DFT results

LiMg2Mn3O8 (space group R3m) | PBE+U | a-axis lattice constant 5.949 Å | lattice constant c 14.55 Å